DFT results

Q: What does DFT (LDA) give for Pca2₁ ZrO2 with 6.25% Er on cation sites, compensated by vacancies on 1.56% of O sites ((111) film, +2% biaxial strain, Zr30Er2O63 SQS cell, homogeneous polarization switching via Pbcm with O crossing the cation planes) (remark: the same calculation in r2SCAN+rVV10 missed its lab check; real films switch at far lower fields)?
A: The intrinsic coercive field from the maximum slope of the switching path, forward is 18.4 MV/cm and the intrinsic switching field from the maximum slope of the energy path, backward is 16.8 MV/cm.

Q: What does RPBE//rev-vdW-DF2 give for the reaction CuCl* → Cu* + Cl* on Al-terminated θ-CuAl2(001) precovered with 19.2 H per nm² (in-plane cell area 1.46 nm²) (remark: the barrier may be too high, as the path starts above the reactants' lowest state; the saddle has no imaginary mode on a rigid slab; the surface itself rearranges; the layer rearranges into a higher form than its reference, and a lower one may exist; the saddle is mainly another motion than the bond's breaking)?
A: The intrinsic activation energy of the surface step, from the adsorbed reactant is 0.83 eV and the Ea,app (from the gas-phase reactant) is -1.96 eV.